PBEsol predicts that the band of the C-C stretch of CH3 bonded to C (mixed with the rock of CH3 bonded to C; the higher in wavenumber of 2 such; one mode per cell) at the reacting site before the step O-Hf(NEtMe)(OH)2* + H2O → O-Hf(OH)3* + HNEtMe (earlier: Hf(NEtMe)4 binds at O-H and loses NEtMe as HNEtMe, then H2O replaces the grafted group's NEtMe with OH, releasing HNEtMe (twice)) on α-cristobalite SiO2(101) surface with 4.9 single silanol groups per nm² (supercell cross-section 1.6 nm²) (remark: not checked against measurements; rough, from few k-points) has an infrared intensity per cell, sum of the two in-plane polarizations of 2.4 km/mol.